Calculations on the gas-phase ion-pair formation e⁻ + CuCp(N2) → CuCp⁻ + N2⁺ + e⁻ with CCSD(T)//ωB97X-D3(BJ) (remark: not checked against measurements; some of this molecule's thresholds have a large triples correction; a structure keeps a stray imaginary mode) yield a 0 K thermochemical limit for the reaction of 16.01 eV.
Calculations on an ordered monolayer of the phosphonic acid C18H39O3P (R-PO(OH)2 → RPO3* + H2, R = octadecyl) on bare Rh(111) surface (1-molecule cell, 4.02 molecules/nm²) with optB88-vdW on rev-vdW-DF2 geometries (remark: not checked against measurements) yield a grafting energy per molecule from the vapour onto the ungrafted surface (favourable when negative) of -3.01 eV.
With PBEsol, we obtain for the band of the Ru-N stretch of NH bonded to Ru and Si (mixed with the skeletal bend at Si bonded to four N; one mode per cell) at the reacting site after the step N-H* + Ru(EtCp)(dmpd) → N-Ru(EtCp)* + Hdmpd (dmpd = 2,4-dimethylpentadienyl) on β-Si$_3$N$_4$(0001) functionalized with NH$_2$ at 6.0/nm² and NH at 6.0/nm² (1.5 nm² per periodic cell) (remark: such values missed their lab check in r2SCAN+rVV10; the product may have lower forms; less sure, as it couples to atoms that were held) a vibrational frequency in the harmonic approximation of 652 cm⁻¹.
With r2SCAN+rVV10, we obtain for the band of the rock of CH3 bonded to N (mixed with the rock of CH3 bonded to C; the lower in wavenumber of 2 such; 3 modes per cell) at the reacting site before the step O-H* + (O)2Hf(NEtMe)2* → (O)3Hf(NEtMe)* + HNEtMe (earlier: Hf(NEtMe)4 binds at O-H and loses NEtMe as HNEtMe, then the grafted group loses NEtMe as HNEtMe to another O-H) on SiO$_2$ (amorphous, surface OH: 4.1 nm⁻²) (1.5 nm² per periodic cell) (remark: such values missed their lab check in r2SCAN+rVV10; one small patch, and a learned potential made the glass) a harmonic band position averaged over modes with intensities as weights of 1112 cm⁻¹ and an ω$_{harm}$ (D in place of H) of 880 cm⁻¹.
With r2SCAN with half a core hole, we obtain for an O atom (of a hydroxyl; neighbours Ga at 1.92 Å (which has 4 O), Ga at 1.94 Å (5 O); H at 0.990 Å; 0.99 Å from the defect) at interstitial H (charge +1; as a hydroxyl; nearest metals Ga at 2.4 Å, Ga at 2.4 Å, Ga at 2.6 Å, Ga at 2.9 Å and Ga at 2.9 Å) in amorphous ternary oxide containing gallium and zinc in a mole ratio of 2 to 1 (convolved with a 1 eV broadening function, energies calibrated on the observed peak of ZnO) (remark: not checked against measurements; a learned potential made the glass; includes a lasting rearrangement of the glass) a peak photoabsorption cross section in the single-peaked O K-edge spectrum of 1.74 Mb.
With HSE06 on r2SCAN geometries, we obtain for an O atom (bonded to 2 In and 1 Ga at 1.90 to 2.10 Å) in amorphous ternary oxide containing indium and gallium in a mole ratio of 3 to 1 (undefected host, quenched structure no. 6) (remark: such values missed their lab check; a learned potential made the glass) a C_Q (e²qQ/h) of ¹⁷O of 5.50 MHz.
Calculations on zinc blende GaN with Ca on 8.33% of the cation sites and Sn on 8.33% of the cation sites (stress-free, one quasi-random Ga40Ca4Sn4N48 cell) with HSE06 on r2SCAN+rVV10 geometries (remark: this method missed its lab check) yield a calculated band gap (counting any defect levels) of 2.17 eV.
With binary-encounter-Bethe (BEB) theory on G0W0 levels//ωB97X-D3(BJ), we obtain for gaseous Co(acac)2 (name: bis(acetylacetonato)cobalt) (remark: not checked against measurements) a σ$_{max}$ (total electron-impact ionization) of 34.9 Å² and an electron energy at the peak of the ionisation cross section of 84 eV.
With optB88-vdW//rev-vdW-DF2, we obtain for the reaction SiHCl$_3$* → SiCl$_3$* + H* on Si-terminated PtSi(011) (axes b < a < c) precovered with 15.8 Si per nm² (slab cell with a surface area of 1.58 nm²) (remark: the same calculation in rev-vdW-DF2 missed its lab check on clean surfaces' barriers; the saddle has no imaginary mode on a rigid slab; the search may have missed a lower arrangement of the layer) an energy barrier for the surface reaction from the adsorbed initial state of 0.72 eV and a TS energy vs. gas-phase reactant of 0.19 eV.
With one-shot HSE06 on r2SCAN+rVV10 orbitals and geometries, we obtain for a free-standing (100) film of 8 cation layers cut from polar orthorhombic (Pmn21) HfO2 (indexed on a 3.4 × 5.1 × 3.8 Å cell, with 3 H2O taken up on each face per 39 Å² cell) (remark: not checked against measurements; sensitive to the arrangement of H) an ionisation potential shift relative to the clean slab (measured from the bulk valence band maximum, averaged over the two faces) of 0.23 eV.
Calculations on the reaction acac* → CH3CCHC(CH3)O* + O* on Al/Cu-terminated η2-CuAl(001) (axes b < c < a) (acac: acetylacetonate) with harmonic transition-state theory on RPBE//rev-vdW-DF2 yield a log10(k$_1$/s⁻¹), forward step, T = 200 °C of 5.2, a log10(k$_1$/s⁻¹), forward step, T = 300 °C of 6.3, a log10(k$_1$/s⁻¹), forward step, T = 400 °C of 7.0 and a log10 of the backward rate constant in site⁻¹ s⁻¹ at 300 °C and unit coverages of 5.7.
With HSE06 on r2SCAN+rVV10 geometries, we obtain for antipolar orthorhombic (Pbca) HfO2 with Y on 6.25% of the cation sites and Ta on 6.25% of the cation sites (clamped to the polar phase's (001) plane at 0% biaxial strain, in its own lowest orientation, one quasi-random Hf28Y2Ta2O64 cell) (remark: not checked against measurements) an offset of the highest occupied level from that of the polar Pca2_1 film, aligned at the anions of -0.12 eV and a CBM relative to the polar Pca21 film's CBM, anion-aligned of -0.10 eV.
Calculations on the reaction Al(dmap)* → Al* + dmap* on Al-terminated Ni2Al3(10-11) (dmap: 1-dimethylamino-2-propoxide) with optB88-vdW//rev-vdW-DF2 (remark: the same calculation in rev-vdW-DF2 missed its lab check; DFT didn't follow the whole path) yield an energy barrier for the surface reaction from the adsorbed initial state of 0.70 eV.
With RPBE, we obtain for an isolated Au adatom on strained Ru(0001) (in-plane ε$_{xx}$ = ε$_{yy}$ = −3%) (remark: not checked against measurements) a minimum activation energy for surface diffusion by hopping of 0.079 eV.
Calculations on the reaction Ni(CH2CHCH2)(Cp)* → Ni(Cp)* + CH2CHCH2* on Ni/Si-terminated NiSi(111) precovered with 2.6 Si per nm² (slab cell with a surface area of 1.16 nm²) with RPBE//rev-vdW-DF2 yield an energy barrier for the surface reaction from the adsorbed initial state of 0.44 eV.
With ωB97M-V//ωB97X-D3(BJ), we obtain for the gas-phase reaction e + WCl$_5$(NiPr$_2$) → NiPr$_2$⁺ + WCl$_5$⁻ + e (ion-pair formation, rearranged cation) (remark: not checked against measurements; far from the other functionals) a 0 K thermochemical limit for the reaction of 2.70 eV.
With HSE06 on r2SCAN+rVV10 geometries, we obtain for the MoSSe/MoSSe bilayer (AbA BcB, bottom layer Se-Mo-S, top layer S-Mo-Se, both read upward) (under +2% biaxial strain, stacking listed bottom to top, anions in uppercase) (remark: not checked against measurements) a calculated band gap of 0.98 eV.
With HSE06 ΔSCF on r2SCAN geometries, we obtain for an In atom (neighbours O at 2.05, 2.07, 2.09, 2.18 and 2.42 Å; nearest metal In at 3.17 Å; 3.77 Å from the defect) at interstitial H (charge +1; as a hydroxyl; nearest metals In at 2.8 Å, Zn at 2.8 Å, In at 2.9 Å, Ga at 3.4 Å and In at 3.7 Å) in amorphous multicomponent oxide with In, Ga and Zn cations in a mole ratio of 10:1:1 (remark: not checked against measurements; a learned potential made the glass; includes a lasting rearrangement of the glass; without the cell's charged background, about 0.2 eV higher per unit of positive charge) an In 3d core-level shift (CLS) from the mean In binding energy in the pristine film of -0.05 eV.
With rev-vdW-DF2, we obtain for Co(Me-amd)2 adsorbed on Si-terminated CoSi2(111) precovered with 2.0 Me-amd per nm² (1.49 nm² cell, Me-amd: N,N'-dimethylacetamidinate) (remark: this method missed its lab check on clean surfaces; the layer rearranges into a higher form than its reference, and a lower one may exist) a ΔE$_{ads}$ (negative for stable adsorption) of -2.45 eV and a ΔE$_{ads}$ relative to the clean surface (positive = weaker adsorption) of 1.65 eV.
With PBEsol ΔSCF on r2SCAN geometries, we obtain for the lanthanum-vacancy pair (LaHf–VO) in ZrHfO$_4$ (Pc, monoclinic) (polar orthorhombic phase, Hf and Zr in alternate (001) planes, charge -3, on the O site with 2 Hf at 2.04 to 2.13 Å and 1 Zr at 2.17 Å, atom: Zr with 6 O at 2.07 to 2.58 Å, 2.0 Å from the defect) (remark: such values missed their lab check, which had only other elements; less sure, as charge may have moved towards the hole) a binding-energy shift of the Zr 3d photoemission peak from its position in the defect-free material of -2.17 eV.
With HSE06-D3(BJ) on r2SCAN+rVV10 geometries, we obtain for a bilayer of α-In2Se3-type In2Te3 (fourfold side down) on α-In2Se3-type In2Te3 (fourfold side up) in AcBbA AcCbA stacking (atomic planes listed from the bottom, A/B/C for anions and a/b/c for cations) (remark: not checked against measurements; sensitive to the layer spacing, which this method didn't relax) an energy relative to AcBbA BaAcB stacking of 173.50 meV per unit cell.
With r2SCAN+rVV10, we obtain for the reaction As-As + HF → As-F + H-As of one molecule with one As-As bond in As$_2$Se$_3$ in the amorphous state (at one 2.51 Å bond picked as typical, with the attacked As bonded to 2 Se and 1 As, and the leaving As to 2 Se and 1 As at angles of 94° and 101° to the bond, in the product) (remark: a learned potential made the glass) an attacked arsenic to leaving arsenic distance of 3.05 Å, an interatomic distance from the attacked As center to the F of the reacting molecule of 1.80 Å, a F–H distance (F from the molecule, H the transferred atom) of 4.00 Å and an interatomic distance between the departing As and the migrating H of 1.53 Å.
Calculations on a Ga atom (bonded to 4 O; 3.70 Å from the defect) at an O vacancy holding one H (charge +1; as H on metal; the missing O was bonded to 1 In and 2 Ga; nearest metals Ga at 1.6 Å, In at 2.1 Å, Ga at 2.1 Å, In at 3.5 Å and Ga at 3.7 Å) in amorphous ternary oxide containing indium and gallium in a mole ratio of 1 to 1 with LAK on r2SCAN geometries (remark: such values missed their lab check; a learned potential made the glass) yield a nuclear quadrupole coupling constant C_Q of ⁷¹Ga of 32.0 MHz.
Calculations on P on Te's site in ZnTe (F-43m) (in its lowest form at each charge) with r2SCAN (remark: not checked against measurements) yield a principal value of the isotropic elastic dipole tensor, P, for q = -1 and E$_F$ = E$_{VBM}$ (positive = expansive) of -6.7 eV.